| Formula | Space group | Functional | Result |
|---|---|---|---|
| Li₃CoMnO₅ | #12 | r²SCAN+U shifted to the HSE06 gap | photon energy at which the direct absorption coefficient reaches 1 μm⁻¹ 3.75 eV; calculated excess of the optical onset over the energy gap 0.04 eV; photon energy at which the direct absorption coefficient reaches 10 μm⁻¹ 4.25 eV; α_dir(589 nm) 0.00 per μm; ideal solar conversion efficiency of a 0.5 micron thick PV cell without phonon-assisted absorption 0.4 % |
| CaAsP | #6 | r2SCAN | elastic stiffness constant C11 93.4 GPa; elastic stiffness constant C12 38.3 GPa; elastic stiffness constant C13 28.7 GPa; elastic stiffness constant C22 137 GPa; elastic stiffness constant C23 33.6 GPa; elastic stiffness constant C33 83.1 GPa |
| AgSiF5 | C2/c | r2SCAN | m*_DOS (electrons) 0.62 m₀; N_c at 300 K 1.2e+19 cm^-3; ΔE to next CB 2.96 eV; hole effective mass m_h* 21 m₀; density of states effective mass of holes 20 m₀; effective density of states in the valence band at 300 K 2.3e+21 cm^-3 |
| Pd2AuZn3 | P4/mmm | r2SCAN | λ at the reflectance dip 390 nm; reflectance at the local minimum of the reflection spectrum 36 % |
| LaPd₂Ge₃ | #139 | r2SCAN | volume-specific absorption cross-section σ_abs/V of a small sphere in H₂O (400–700 nm) 19 μm²/μm³; volume-specific absorption cross-section σ_abs/V of a small sphere in H₂O (700–1350 nm) 6.0 μm²/μm³ |
| V₃Co₇ | #12 | r2SCAN | average QTAIM atomic volume of V 9.2 Å3; average QTAIM atomic volume of Co 11.7 Å3 |
| TiMoZn₆ | #123 | r2SCAN | heat of formation -0.17 eV atom⁻¹ |
| Y₂ZrZn | #123 | r2SCAN | CIELAB lightness L* 76; a* value 0.00; b* (CIELAB color) 0.00; metric chroma C*_ab 1 |
| Li3GaH6 | P21/c | r2SCAN | distance between the nearest gallium and hydrogen atoms 1.73 Å; distance between the nearest lithium and hydrogen atoms 1.88 Å |
| Zr4BiSbAs2 | P-6m2 | r2SCAN | Re ε_r at 633 nm wavelength 4.7; imaginary part of the relative permittivity at 633 nm 18 |
| SrTcMnP₂ | #119 | r2SCAN | Sr magnetic moment -0.03 Bohr magnetons; Tc magnetic moment -0.08 Bohr magnetons; Mn magnetic moment 3.03 Bohr magnetons; P magnetic moment -0.05 Bohr magnetons |
| Cs₂KAlP₂ | #72 | r²SCAN+rVV10 | principal component of the electric field gradient at the phosphorus site -3.51 ×10²¹ V/m²; asymmetry parameter of the electric field gradient at P 0.14 |